Simulation summary

At the PBEsol level, PtIn2 in Fm-3m shows a N(E) within ~0.4 eV of EF of 0.385 states/eV per atom.
According to rVV10, W₂Nb₂S₅Se₃ in Pm has a N(E) within ~0.4 eV of EF of 0.549 states/eV per atom.
According to r2SCAN, a tungsten substitutional on nickel (W_Ni) in In₃Ni₂ in P3̄m1 (1 out of 12) has a N(E) within ~0.4 eV of EF of 0.413 states/eV per atom.
According to vdW-DF3-opt1, an indium substitutional on zinc (In_Zn) (site 2 of 2) in GaZn₃Hf₂ in Fmmm (1 out of 18) has a N(E) within ~0.4 eV of EF of 0.431 states/eV per atom.
At the HSE06 level, InAg₅Au₆ in Immm shows a N(E) within ~0.4 eV of EF of 0.236 states/eV per atom.
At the WC level, B13C2 in R-3m shows a N(E) within ~0.4 eV of EF of 0.223 states/eV per atom.
At the r2SCAN-L level, Cu substituting for Al in Ta4AlC3 in P63/mmc (25% Cu) shows a N(E) within ~0.4 eV of EF of 0.333 states/eV per atom.
At the SCAN+rVV10 level, Si substituting for Ge in Cr3Ge in Pm-3n (1 in 8) shows a N(E) within ~0.4 eV of EF of 0.714 states/eV per atom.
According to HSE06, AlZn₃Y₄ in Pmmm has a N(E) within ~0.4 eV of EF of 0.577 states/eV per atom.
At the r2SCAN+SOC level, a tellurium substitutional on sulfur (Te_S) (next to 3 Nb) in a sheet of Nb₂NiS₄Se₂ (1 out of 12) shows a N(E) within ~0.4 eV of EF of 0.192 states/eV per atom.
According to PBEsol, Hf substituting for Sr in Sr2Cu4GeAs3 in C222 (1 in 6) (remark: doubtful: it relaxed to a cell whose proportions differ from the given one's by over 8%) has a N(E) within ~0.4 eV of EF of 0.246 states/eV per atom.
According to HSE06, Ta substituting for Sc (next to 1 Pd, 4 Rh and 3 Zn) in Sc4Rh2PdZn in R-3m (1 in 16) has a N(E) within ~0.4 eV of EF of 0.469 states/eV per atom.
According to r2SCAN, Ag substituting for Cu in Y2CuAl3 in P3m1 (1 in 4) has a N(E) within ~0.4 eV of EF of 0.443 states/eV per atom.
According to HSE06, Zn8AlGa in C2/m (remark: doubtful: it relaxed to a cell whose proportions differ from the given one's by over 8%) has a N(E) within ~0.4 eV of EF of 0.255 states/eV per atom and a ΔE_mix vs. R3̄m Zn₄Al and R3̄m Zn₄Ga of 1.191 meV/atom.
According to LDA, an iodine substitutional on tellurium (I_Te) in NiAs-type PdTe (1 out of 16) has a N(E) within ~0.4 eV of EF of 0.531 states/eV per atom.
At the LDA level, Si substituting for Al (next to 6 Al, 2 Ir and 5 Pd) in IrPd3Al4 in R3 (1 in 16) shows a N(E) within ~0.4 eV of EF of 0.358 states/eV per atom.
According to r2SCAN+SOC, AlPt₅ in P4/mmm has a N(E) within ~0.4 eV of EF of 0.887 states/eV per atom.
At the HSE06 level, a tungsten substitutional on hafnium (W_Hf) (14-fold site) in Al₂Cu₃NiHf₂ in P3m1 (1 out of 8) shows a N(E) within ~0.4 eV of EF of 0.306 states/eV per atom.
According to r2SCAN+SOC, In₂Pd₅Ge in Pbam has a N(E) within ~0.4 eV of EF of 0.354 states/eV per atom.
At the LDA level, SnY₄SbSe₂ in P2/m shows a N(E) within ~0.4 eV of EF of 0.307 states/eV per atom.
At the r2SCAN level, a bromine substitutional on tellurium (Br_Te) (8-fold site) in Ni₆SbTe₂ in I4mm (1 out of 8) shows a N(E) within ~0.4 eV of EF of 0.725 states/eV per atom.
According to r2SCAN, a neutral yttrium self-interstitial (Yᵢ) in Y₈Ge₃TeSe₄ in R3̄m (supercell size: 32 atoms) has a N(E) within ~0.4 eV of EF of 0.309 states/eV per atom.
At the PBEsol level, a thallium substitutional on indium (Tl_In) in InSm₃N in Pm3̄m (1 out of 8) shows a N(E) within ~0.4 eV of EF of 4.140 states/eV per atom, a spin polarisation in the vicinity of the Fermi level of 83.55 %, a total spin magnetic moment of the cell of 137.2 Bohr magnetons and a max. atomic spin moment ms of 5.357 Bohr magnetons.
According to r2SCAN, a neutral missing nickel atom (v_Ni) (8-fold site) in Al₅Ni₃Pt₂ in P4/mmm (supercell size: 40 atoms) has a N(E) within ~0.4 eV of EF of 0.384 states/eV per atom.